First-principles data

DFT-r2SCAN gives the (100) SrMo₆Se₄S₄ surface (space group P1, #1) (outermost layer Sr, subsurface S) a work function of 2.69 eV.
DFT-r2SCAN predicts that the (110) Mg₂RhZn surface (space group Cmcm, #63) (outermost layer 2 Zn, subsurface Mg and, on the other side, outermost layer Mg, subsurface Rh) has a mean surface energy of 1.38 J/m² and a mean tensile surface stress averaged over directions of 1.1 N/m.
DFT-r2SCAN gives the (110) C15 YFe₂ surface (space group Fd-3m, #227) (outermost layer Fe, subsurface YFe and, on the other side, outermost layer YFe, subsurface Fe) a mean surface energy of 1.62 J/m² and a mean tensile surface stress averaged over directions of 0.6 N/m.
DFT-r2SCAN gives a defect pair of substitutional silicon on the hafnium site and the hafnium vacancy in o-HfO₂ (space group Pca2₁, #29) (remark: the host may rearrange around Si_Hf–v_Hf(-2); Si_Hf–v_Hf(-4) may not be converged) a transition level above valence band (-2/-4) of 1.05 eV.
r2SCAN with HSE06 band edges gives the hydrogen interstitial in double perovskite Ca₂MgWO₆ (remark: further charges may be stable) a transition level above valence band (+1/0) of 3.81 eV and a transition level below conduction band (+1/0) of 1.04 eV.
DFT-r2SCAN gives a random alloy of La₀.₈₇₅Bi₀.₁₂₅VO₄ (space group I4₁/amd, #141) a volume of 15.1 Å³ per atom.
r2SCAN with HSE06 band edges predicts that KTP-type KGeO(PO₄) (remark: only lower bounds) has a n type limit below conduction band of 1.34 eV.
r2SCAN+rVV10 gives InSnF₃ (space group Cmc2₁, #36) a nearest neighbours (Sn–F) of 2.11 Å and a nearest neighbours (In–F) of 2.40 Å.
DFT-r2SCAN predicts that a defect pair of substitutional indium and the lithium interstitial in diamond cubic Si (space group Fd-3m, #227) has a binding energy (positive if they attract) (In_Si(-1) + Li_i(+1) → In_Si–Li_i(0)) of 0.54 eV.
DFT-HSE06 gives the hydrogen interstitial in AsS (space group Pbcn, #60) a transition level above valence band (+1/-1) of 0.87 eV and a transition level below conduction band (+1/-1) of 0.33 eV.
r2SCAN with HSE06 band edges gives Ni on Sn's site in RbSn2(PO4)3 (space group R-3) (site 6c at 0 0 0.15) (remark: further charges may be stable) a unpaired electrons (charge 0) of 0.00 and a unpaired electrons (charge -2) of 2.
DFT-HSE06 predicts that the molybdenum vacancy in BaMo₃O₁₀ (space group P2₁/c, #14) has a transition level above valence band (-2/-3) of 3.63 eV and a transition level below conduction band (-2/-3) of 0.13 eV.